Computed values

[r2SCAN] LiNbO3-type MgTiO3 (R3c), (11-20) surface, ending in O over O and O: surface energy per unit area = 1.59 J m⁻²
[r2SCAN] HgAg2SiO4(100) slab (Fmm2), top layer half a plane of Ag, then O: surface energy per unit area = 0.48 J m⁻²
[r2SCAN] ZnAlON (Pmc21), (110) surface, ending in ZnAlON over ZnAlON: surface energy per unit area = 1.81 J m⁻²
[r2SCAN] Pd25Ge9 (P-3), (10-10) surface, ending in Pd over Pd and Pd4Ge3: surface energy per unit area = 1.43 J m⁻²
[r2SCAN] Al3Ca8(010) slab (P-1), top layer half a plane of Ca2Al, then Ca: surface energy per unit area = 0.75 J m⁻²
[r2SCAN] Bi2Te2O7(010) slab (C2/m), top layer Bi, then 2 O: surface energy per unit area = 0.39 J m⁻²
[r2SCAN] Sr6Ge5N2(001) slab (Pmmn), top layer 2 Sr, then Ge: surface energy per unit area = 0.76 J m⁻²
[r2SCAN+rVV10] K2ZnCl4 (Pna21), (110) surface, ending in 2 Cl over K: surface energy per unit area = 0.25 J m⁻²
[r2SCAN] Ni5Co(001) slab (C2/m), top layer half a plane of Ni, then Ni, Ni and Co: surface energy per unit area = 2.49 J m⁻²
[r2SCAN+rVV10] manganese gallium selenide (MnGa2Se4) (P-42m), (001) surface plane, top layer half a plane of Mn, then 2 Se: surface energy per unit area = 0.54 J m⁻²
[r2SCAN] In3Hf2Mg(110) slab (Cmmm), top layer half a plane of In, then In and Hf: surface energy per unit area = 1.43 J m⁻²
[r2SCAN+rVV10] Bi2Se(0001) slab (P-3m1), top layer Bi, then Bi and Se: surface energy per unit area = 0.26 J m⁻²
[r2SCAN] SrAl2O(BO3)2 (R-3c), (01-18) surface, ending in O over Al: surface energy per unit area = 0.81 J m⁻²
[r2SCAN] LuIr3B2 (P6/mmm), (0001) surface, ending in half a plane of LuB2 over 3 Ir: surface energy per unit area = 2.40 J m⁻²
[r2SCAN+U] Nb2Mn2O7(021) slab (C2/m), top layer O, then O: surface energy per unit area = 0.69 J m⁻²
[r2SCAN] Ti7ZrN8(110) slab (Fm-3m), top layer half a plane of Ti4N4, then ZrTi3N4: surface energy per unit area = 2.92 J m⁻²
[r2SCAN] SrCaCuP2O8(010) slab (P-1), top layer O (out of SrO), then PO (out of CaPO2), O, CaO (out of CaPO2), O, Sr (out of SrO) and Cu: surface energy per unit area = 0.95 J m⁻²
[r2SCAN] CuSi64(10-11) slab (R-3m), top layer 8 Si, then 8 Si, 8 Si, 8 Si and Cu: surface energy per unit area = 1.43 J m⁻²
[r2SCAN] La2MgPd2 (P4/mbm), (110) surface, ending in half a plane of Mg over La: surface energy per unit area = 1.08 J m⁻²
[r2SCAN+U] CoZnMgF6(10-10) slab (P-31c), top layer ZnCoF4, then Mg2F4: surface energy per unit area = 0.92 J m⁻²
[r2SCAN] Al3Ag2Sr(10-11) slab (P6/mmm), top layer half a plane of Al, then Ag: surface energy per unit area = 1.17 J m⁻²
[r2SCAN] InCu2Tb2(110) slab (P4/mbm), top layer half a plane of In, then Tb: surface energy per unit area = 1.37 J m⁻²
[r2SCAN+U] CoV2O10P2(010) slab (P21/c), top layer half a plane of O, then V: surface energy per unit area = 0.70 J m⁻²
[r2SCAN] NiBa2O4(001) slab (I4/mmm), top layer BaO, then NiO2: surface energy per unit area = 0.34 J m⁻²
[r2SCAN] SnMgNd(001) slab (I4/mmm), top layer Nd, then Sn: surface energy per unit area = 0.70 J m⁻²
[r2SCAN] Heusler SnNi2Mg(111) slab, top layer half a plane of Mg, then Ni: surface energy per unit area = 1.46 J m⁻²
[r2SCAN] Ca10Si6F (I-42m), (001) surface, ending in half a plane of Si2F over 2 Ca: surface energy per unit area = 0.92 J m⁻²
[r2SCAN] YRh3B2 (P6/mmm), (0001) surface, ending in half a plane of YB2 over 3 Rh: surface energy per unit area = 2.26 J m⁻²
[r2SCAN+rVV10] AsSe2(31-2) slab (C2/m), top layer Se, then Se and Se: surface energy per unit area = 0.25 J m⁻²
[r2SCAN+rVV10] monoclinic arsenic triselenide(021) slab (P21/c), top layer half a plane of Se, then 2 As (out of As3Se2), Se (out of AsSe), AsSe (out of As2Se), Se, Se, As, half a plane of Se and 2 Se: surface energy per unit area = 0.45 J m⁻²
[r2SCAN+rVV10] tin sesquiselenide (Sn2Se3) (Pnma), (101) surface plane, top layer Sn, then half a plane of Se and Se: surface energy per unit area = 0.27 J m⁻²
[r2SCAN+U] ReO3-type iron(III) fluoride(100) slab (Pm-3m), top layer half a plane of F, then FeF2: surface energy per unit area = 0.66 J m⁻²